DFT results

## AgGaS2(101) (I-42d)/InAs(110) (F-43m) heterojunction
r²SCAN+rVV10 with HSE06 band edges results
VBM of AgGaS2 relative to InAs: -0.693 eV
CBM of AgGaS2 relative to InAs: 1.29 eV

## R-3m Ba3As2O8(0001) on I-42d CuInSe2(103), fit 3
r²SCAN+rVV10 with HSE06 band edges results
VBM of Ba3As2O8 relative to CuInSe2: -2.49 eV
CBM of Ba3As2O8 relative to CuInSe2: 3.03 eV

## CuCrO2(1-102) (R-3m)/InGaP2(100) (P-4m2) [zincblende (110)] heterojunction, lattice match 2
r²SCAN+rVV10 with HSE06 band edges results
VBM of CuCrO2 relative to InGaP2: -0.550 eV
CBM of CuCrO2 relative to InGaP2: 0.929 eV

## RbIO3(11-20) (R3m)/BaTiO3(110) (P4mm) heterojunction
r²SCAN+rVV10 with HSE06 band edges results
VBM of RbIO3 relative to BaTiO3: 0.0993 eV
CBM of RbIO3 relative to BaTiO3: 0.403 eV